Computed values

ωB97M-V//ωB97X-D3(BJ) gives the gas-phase ion-pair formation e⁻ + Ir(NMe2)2 → Ir(NMe2)⁻ + NMe2⁺ (rearranged) + e⁻ (remark: not checked against measurements) a thermochemical threshold at 0 K of 8.22 eV.

ωB97M-V//ωB97X-D3(BJ) predicts that the gas-phase dissociative ionization e⁻ + SnH(NMe2)2 → SnH(NMe2) + NMe2⁺ (rearranged) + 2 e⁻ (remark: not checked against measurements) has a thermochemical threshold at 0 K of 6.72 eV.